With PBEsol on r2SCAN+rVV10 geometries, we obtain for a shorted capacitor of wurtzite Al0.67Sc0.33N (0001) between Ru(0001) electrodes (8 cation planes thick, ordered alloy with zigzag chains of the rarer cation, hcp Ru strained to fit the film, abrupt single-domain model, with 1 N added for each outermost cation at its top interface, polarized away from the top interface) (remark: not checked against measurements; includes any change in the interface's reconstruction) a formation energy with respect to the stoichiometric interface and N2 at 0 K, without corrections of 0.45 eV per N added.